Calculated properties

At the rSCAN level, monoclinic tantalum niobium sulfide (TaNbS5) (P2/m, #10) shows a DOS within ~0.4 eV of E_F of 0.475 states/eV per atom. At the rev-vdW-DF2 level, trigonal B2NSb (P-3m1, #164) shows a volume of 12.8 Å³/atom. At the r2SCAN+SOC level, a free-standing 2D crystal of niobium tungsten selenide (NbWSe4) shows a calculated electronic band gap of 0.00 eV. At the PBE level, monoclinic chromium manganese selenide (Cr3MnSe4) (P2/m, #10) (uniaxial [100] strain of +1.2%) shows a DOS within ~0.2 eV of E_F of 0.727 states/eV per atom, a spin polarization P close to the Fermi level of -16.25 % and a maximum spin magnetic moment on a single atom of 3.602 μB. According to PBEsol, hexagonal LiI (ε_biax = -2.25% in the (0001) plane) has an out-of-plane strain ε_⊥ for the (0001) orientation of 2.258 %. At the PBE level, a free-standing 2D crystal of gallium telluride (GaTe) (both in-plane lattice constants changed by +2%) shows an EA of 3.91 eV. According to PBEsol, tetragonal barium titanium tin oxide (Ba2TiSnO6) (P4/mmm, #123) (ε_biax = +2% in the (100) plane) has a calculated smallest valence-to-conduction band gap at the same k-point of 2.633 eV. At the PBEsol level, tetragonal ScAsO4 (I41/a, #88) shows a formation energy per atom of -2.34 eV/atom.